compound & space group & case & functional & calculated band gap [eV] \\
\hline
ZnZr4Hf & P4/mmm & - & PBEsol & 0.00 \\
NiCoZrHf(110) surface & Amm2 & 6.3 Å thick & vdW-DF2 & 0.00 \\